Simulation summary

compound  space group  theory  S-wave velocity of the polycrystalline material [km/s]  Debye temperature derived from elastic moduli [K]
Co3Pt2Al  P4/mmm, No. 123  DFT-PBEsol  2.853  410.2
Cd8Se3STe4  Pm, No. 6  Stillinger-Weber (force field)  2.074  220.6